Computed values

Calculations on ordered MgSi0.5Ge0.5O3 in R3 (biaxial ε_∥ = +1.5%, (0001) plane) with LDA yield a lattice parameter along the a axis of 4.894 Å, a c-axis lattice parameter of 13.38 Å, a ρ_calc of 4.404 g/cc, an average nearest-neighbor distance ⟨d_NN⟩ of 1.854 Å, a minimum first-shell coordination distance d_min of Si of 1.777 Å and a d_max from Si to its first coordination shell of 1.846 Å.